Simulation summary

Compound	Method	Result
Mo(110) on SrMoO3(110) (cubic perovskite structure)	r²SCAN+rVV10	interface separation energy 2.84 J/m2; work of adhesion (limited to the metal's work of cohesion) 2.84 J/m2; θc 99 °; interfacial distance 1.50 Å
film of Mo2N(001) on Cs2P3(001)	r²SCAN+rVV10	minimum interfacial distance 3.38 Å; dipole-induced potential shift at the interface 2.26 eV
R-3m YOF(0001) on R-3m Sb2Te2Se(0001)	r²SCAN+rVV10	work of separation per unit area 0.23 J/m2; minimum interfacial distance 3.25 Å; dipole-induced potential shift at the interface 0.05 eV
film of Ru(0001) on Sr3P2O8(0001)	r²SCAN+rVV10	minimum interfacial distance 2.86 Å; dipole-induced potential shift at the interface 2.81 eV